With r2SCAN+rVV10, averaged at 300 K, we obtain for CuMnP2S6 (space group C2) a mean hole mass of 2.28 mₑ.

Calculations on MgAl₂Te₄ (space group R3̄m, #166) with r2SCAN+rVV10, averaged at 300 K yield a mean hole mass of 1.72 mₑ.

Calculations on Sb₂O₃ (antimony sesquioxide) (space group Iba2, #45) with r2SCAN, averaged at 300 K yield a mean hole mass of 1.20 mₑ.

Calculations on Si₃H₂S (space group C2/m, #12) with a calculation of effective masses (r2SCAN on HSE06+D3's structure, without spin-orbit coupling) yield a mean hole mass of 0.35 mₑ, a density-of-states mass of the electrons of 1.79 mₑ, an electron mass in the lightest direction of 0.35 mₑ, an electron mass in the heaviest direction of 5.56 mₑ, an electrons' distance to the next band at their edge of 1.45 eV and a density-of-states mass of the holes of 0.59 mₑ.

With r2SCAN, averaged at 300 K, we obtain for elpasolite Rb₂NaBiF₆ a mean hole mass of 6.45 mₑ.

With a calculation of effective masses (r2SCAN on HSE06+D3's structure, without spin-orbit coupling), we obtain for Pb₃Se₂Br₂ (space group R3̄m, #166) a mean hole mass of 0.42 mₑ, a density-of-states mass of the electrons of 0.33 mₑ, an electron mass in the lightest direction of 0.20 mₑ, an electron mass in the heaviest direction of 1.17 mₑ, an electrons' distance to the next band at their edge of 1.36 eV and a density-of-states mass of the holes of 0.43 mₑ.

Calculations on AgP₂ (silver diphosphide) (space group P2₁/c, #14) with r2SCAN, averaged at 300 K yield a mean hole mass of 0.36 mₑ.

Calculations on PtGeTe (space group P2₁3, #198) with r2SCAN+D4, averaged at 300 K yield a mean hole mass of 0.22 mₑ.

With r2SCAN+rVV10, averaged at 300 K, we obtain for ZrGeTe4 (space group Cmc21) a mean hole mass of 0.49 mₑ.

With r2SCAN, averaged at 300 K, we obtain for OsSbS (space group P2₁/c, #14) a mean hole mass of 0.92 mₑ.

Calculations on Cu2ZnO2 (space group C222) with a calculation of effective masses (r2SCAN on HSE06's structure, without spin-orbit coupling) yield a mean hole mass of 0.626 mₑ, a density-of-states mass of the electrons of 1.165 mₑ, an electron mass in the lightest direction of 0.40 mₑ, an electron mass in the heaviest direction of 2.177 mₑ, an electrons' distance to the next band at their edge of 1.56 eV and a density-of-states mass of the holes of 0.86 mₑ.

With a calculation of effective masses (r2SCAN on HSE06's structure, without spin-orbit coupling), we obtain for CdSnTeO₆ (space group P312, #149) a mean hole mass of 4.33 mₑ, a density-of-states mass of the electrons of 0.27 mₑ, an electron mass in the lightest direction of 0.27 mₑ, an electron mass in the heaviest direction of 0.31 mₑ, an electrons' distance to the next band at their edge of 4.38 eV and a density-of-states mass of the holes of 8.06 mₑ.

Calculations on Na₂Ca₃AgAs₃ (space group Amm2, #38) with a calculation of effective masses (r2SCAN on HSE06's structure, without spin-orbit coupling) yield a mean hole mass of 0.39 mₑ, a density-of-states mass of the electrons of 0.14 mₑ, an electron mass in the lightest direction of 0.12 mₑ, an electron mass in the heaviest direction of 0.17 mₑ, an electrons' distance to the next band at their edge of 0.41 eV and a density-of-states mass of the holes of 0.65 mₑ.

Calculations on Na₃BN₂ (space group I4/mmm, #139) with a calculation of effective masses (r2SCAN on HSE06's structure, without spin-orbit coupling) yield a mean hole mass of 2.84 mₑ, a density-of-states mass of the electrons of 0.45 mₑ, an electron mass in the lightest direction of 0.38 mₑ, an electron mass in the heaviest direction of 0.66 mₑ, an electrons' distance to the next band at their edge of 3.23 eV and a density-of-states mass of the holes of 11.02 mₑ.

Calculations on ThZrN₂I₂ (space group Pmmn, #59) with r2SCAN+rVV10, averaged at 300 K yield a mean hole mass of 1.29 mₑ.

With r2SCAN+rVV10, averaged at 300 K, we obtain for Rb₂Sn₂O₃ (space group Pm3̄m, #221) a mean hole mass of 0.56 mₑ.

Calculations on NaCdAs (space group Pca2₁, #29) with r2SCAN, averaged at 300 K yield a mean hole mass of 0.56 mₑ.

With a calculation of effective masses (r2SCAN on HSE06's structure, without spin-orbit coupling), we obtain for Na₄BiInO₆ (space group C2, #5) a mean hole mass of 11.51 mₑ, a density-of-states mass of the electrons of 0.39 mₑ, an electron mass in the lightest direction of 0.38 mₑ, an electron mass in the heaviest direction of 0.44 mₑ, an electrons' distance to the next band at their edge of 3.86 eV and a density-of-states mass of the holes of 23.61 mₑ.

With r2SCAN, averaged at 300 K, we obtain for Mg2InO2(BO3) (space group Pbam) a mean hole mass of 3.57 mₑ.

With a calculation of effective masses (r2SCAN on HSE06's structure, without spin-orbit coupling), we obtain for Cd₆PdO₈ (space group Fm3̄m, #225) a mean hole mass of 1.15 mₑ, a density-of-states mass of the electrons of 0.23 mₑ, an electron mass in the lightest direction of 0.23 mₑ, an electron mass in the heaviest direction of 0.23 mₑ, an electrons' distance to the next band at their edge of 2.10 eV and a density-of-states mass of the holes of 2.34 mₑ.

With a calculation of effective masses (r2SCAN on HSE06's structure, without spin-orbit coupling), we obtain for LiBa₂AgH₆ (space group P4/mmm, #123) a mean hole mass of 0.23 mₑ, a density-of-states mass of the electrons of 0.62 mₑ, an electron mass in the lightest direction of 0.47 mₑ, an electron mass in the heaviest direction of 0.75 mₑ, an electrons' distance to the next band at their edge of 0.16 eV and a density-of-states mass of the holes of 0.23 mₑ.

Calculations on SrYCuSe3 (space group Cmcm) with r2SCAN, averaged at 300 K yield a mean hole mass of 0.91 mₑ.

Calculations on SrAgP (space group P6₃/mmc, #194) with r2SCAN, averaged at 300 K yield a mean hole mass of 0.20 mₑ.

With a calculation of effective masses (r2SCAN on HSE06's structure, without spin-orbit coupling), we obtain for γ-copper monoiodide (space group F4̄3m, #216) a mean hole mass of 0.90 mₑ, a density-of-states mass of the electrons of 0.19 mₑ, an electron mass in the lightest direction of 0.20 mₑ, an electron mass in the heaviest direction of 0.20 mₑ, an electrons' distance to the next band at their edge of 3.72 eV and a density-of-states mass of the holes of 2.41 mₑ. In experiments on it, the hole mass is 1.4 m_e (γ) and the electron mass is 0.33 m_e (weighted average over directions).

Calculations on hexagonal lanthanum oxysulphide with r2SCAN, averaged at 300 K yield a mean hole mass of 1.81 mₑ.

With r2SCAN+rVV10, averaged at 300 K, we obtain for Rb₂SeI₂Cl₄ (space group I4/m, #87) a mean hole mass of 1.53 mₑ.

With a calculation of effective masses (r2SCAN on HSE06+D3's structure, without spin-orbit coupling), we obtain for Zn₂SeBr₂ (space group Cmc2₁, #36) a mean hole mass of 0.71 mₑ, a density-of-states mass of the electrons of 0.25 mₑ, an electron mass in the lightest direction of 0.23 mₑ, an electron mass in the heaviest direction of 0.30 mₑ, an electrons' distance to the next band at their edge of 0.93 eV and a density-of-states mass of the holes of 1.49 mₑ.

With r2SCAN+rVV10, averaged at 300 K, we obtain for TlLuSe₂ (space group R3̄m, #166) a mean hole mass of 0.27 mₑ.

Calculations on GaSbSe (space group P3m1) with r2SCAN+rVV10, averaged at 300 K yield a mean hole mass of 0.34 mₑ.

With PBE, averaged at 300 K, we obtain for LiLuO₂ (space group I4₁/amd, #141) a mean hole mass of 1.13 mₑ.

Calculations on TlLaTeO₆ (space group P312, #149) with r2SCAN, averaged at 300 K yield a mean hole mass of 5.84 mₑ.

With r2SCAN, averaged at 300 K, we obtain for LaFeN₂ (space group P3₁21, #152) a mean hole mass of 4.42 mₑ.